{"compound": "Mg-Ni-Ag compound Mg2NiAg", "space_group": "Fm-3m, no. 225", "system": "constrained to the Mg2PtAg lattice", "method": "r2SCAN", "mean nearest-neighbor separation [Å]": 2.780, "mean distance between the nickel site and the 8 closest atoms [Å]": 2.780}
{"compound": "Cd2Hg3Zn3Te8", "space_group": "P3m1", "method": "vdW-DF-cx", "calculated bandgap [eV]": 0.0}